Simulation summary

When Li2HgSiSe4 (Ama2) is calculated with HSE06, the average volume per atom is 24 A^3/atom.
We ran HSE06 on In2Ga3Al3As8 (P3m1) (P3m1 order with 0% unlike pairs) and found that its average volume per atom is 24 A^3/atom.
When YNiCu (Pmma, No. 51) is calculated with HSE06, the Debye temperature from elastic wave velocities is 235.5 K.
When Au4MnNiGe2S8 (Amm2, No. 38) is calculated with TM, the computed band gap is 0.0 eV.